| crystal | symmetry | method | remark | mixing energy relative to MgZn3O4 and MgCd3O4 in the Amm2 structure [meV atom⁻¹] |
|---|---|---|---|---|
| MgZn2CdO4 | No. 6 | LDA | doubtful: it includes the strain energy of another functional's geometry | 25.79 |